Calculated properties

Task: estimate the PBEsol+DMFT result for Fe3Pt4In (space group No. 47) (on the lattice of Fe3Pt4Al).
Answer: largest lasting moment of a d shell in the paramagnet 2.527 μB and largest instantaneous moment of a d shell 2.756 μB

Task: estimate the PBEsol+DMFT result for Ti3MoCo2Si2Ge (space group No. 46).
Answer: largest lasting moment of a d shell in the paramagnet 0.198 μB, largest instantaneous moment of a d shell 1.710 μB and mass enhancement of the quasiparticles 1.296